TaNb2Sn (P4/nmm, #129) by r2SCAN+rVV10 -> V/N 18.9 A^3/atom